| Formula | Symmetry | Theory | Intermediate-to-minimum plasma frequency ratio |
|---|---|---|---|
| Sr3Cu4P4F2 | I4/mmm | r²SCAN | 11.2 |
| CsZr3Bi3Te | #166 | r²SCAN | 7.7 |